Calculated properties

| formula | case | method | remark | threshold defect concentration (lowering the lattice thermal conductivity at 300 K by 10%) [cm⁻³] | threshold defect concentration (lowering the lattice thermal conductivity at 300 K by 50%) [cm⁻³] |
|---|---|---|---|---|---|
| 3C-carborundum | cadmium replacing silicon, defect charge +1, spin moment 3 μ$_B$, phonon-electron scattering not included | r²SCAN + T-matrix and Boltzmann transport | this method missed its lab check on dopants that give free carriers; the defect's scattering is probably a little low; leaves out scattering by the defect's spin or reorientation; may not be converged in the phonon mesh | 2.1e+18 | 5.2e+19 |